Calculated properties

molybdenum(III) bromide [Pmmn] / r2SCAN+D3 / Mo spin magnetic moment ms: 1.88 μB